r²SCAN run on CaNi5Ge3 (P4/mbm) finished: universal anisotropy index A^U = 0.49
r²SCAN run on tetragonal MgAu4Zn3 (P4/mmm, tetragonal) finished: universal anisotropy index A^U = 9.1
r²SCAN run on cubic Ba2AgIrO6 (Fm-3m, cubic) finished: universal anisotropy index A^U = 0.32
r²SCAN run on cubic Fe2RhGa (F-43m, cubic) finished: universal anisotropy index A^U = 13
r²SCAN run on tetragonal MgFeNi2C (P4/mmm, tetragonal) finished: universal anisotropy index A^U = 0.41
r²SCAN run on tetragonal TiNi2Si2 (I4/mmm, tetragonal) finished: universal anisotropy index A^U = 0.44
r²SCAN run on orthorhombic Nb4VW3 (Pmmm, orthorhombic) finished: universal anisotropy index A^U = 0.56
r²SCAN run on tetragonal La2NbPt3Si4 (P-4m2, tetragonal) finished: universal anisotropy index A^U = 0.06
r²SCAN run on tetragonal La2MgAg4In3 (P-4m2, tetragonal) finished: universal anisotropy index A^U = 1.1
r²SCAN run on triclinic CuNiSe2 (P-1, triclinic) finished: universal anisotropy index A^U = 0.64
r²SCAN run on CaNiAsN (P4/nmm) finished: universal anisotropy index A^U = 0.12
r²SCAN run on trigonal Au4ZnIn2Sn3 (P3m1, trigonal) finished: universal anisotropy index A^U = 0.88
r²SCAN run on tetragonal Sr2Ag4SbAs3 (P-4m2, tetragonal) finished: universal anisotropy index A^U = 1.4
r²SCAN run on orthorhombic LaGaN (Cmcm, orthorhombic) finished: universal anisotropy index A^U = 2.9
r²SCAN run on hexagonal Sr2AuGa3 (P-6m2, hexagonal) finished: universal anisotropy index A^U = 0.66
r²SCAN run on monoclinic La2CoSn2 (C2/m, monoclinic) finished: universal anisotropy index A^U = 2.5
r²SCAN run on cubic Fe2IrSi (F-43m, cubic) finished: universal anisotropy index A^U = 3.2
r²SCAN run on hexagonal MgZr5Sn3 (P6_3/mcm, hexagonal) finished: universal anisotropy index A^U = 0.36
r²SCAN run on tetragonal CoRuAl2 (P4/mmm, tetragonal) finished: universal anisotropy index A^U = 0.07
r²SCAN run on hexagonal HfRh6Ge3P (P-6m2, hexagonal) finished: universal anisotropy index A^U = 0.15
r²SCAN run on orthorhombic ScMgZn6 (Amm2, orthorhombic) finished: universal anisotropy index A^U = 21
r²SCAN run on Ca2Ru3CuGe4 (P-4m2) finished: universal anisotropy index A^U = 0.17
r²SCAN+U run on orthorhombic CaBiMn2O6 (Pmn2_1, orthorhombic) finished: universal anisotropy index A^U = 1.3
r²SCAN run on rhombohedral Ti3RuSe6 (R-3, rhombohedral) finished: universal anisotropy index A^U = 0.32
r²SCAN run on orthorhombic Y3Ag4Sn2Si2 (Immm, orthorhombic) finished: universal anisotropy index A^U = 1.2
r²SCAN run on monoclinic Ca2PtSn (P2_1/m, monoclinic) finished: universal anisotropy index A^U = 3.3
r²SCAN run on tetragonal Sr2Ni4InAs3 (P-4m2, tetragonal) finished: universal anisotropy index A^U = 0.11
r²SCAN run on monoclinic Ag3CuF7 (Cm, monoclinic) finished: universal anisotropy index A^U = 1.4
r²SCAN run on orthorhombic YNi5P2 (Immm, orthorhombic) finished: universal anisotropy index A^U = 0.49
r²SCAN run on rhombohedral MnZr2TiS6 (R3, rhombohedral) finished: universal anisotropy index A^U = 0.19
r²SCAN run on tetragonal TiSnSe (P4/nmm, tetragonal) finished: universal anisotropy index A^U = 1.9
r²SCAN run on orthorhombic Ba2Cu3As4 (Ibam, orthorhombic) finished: universal anisotropy index A^U = 0.21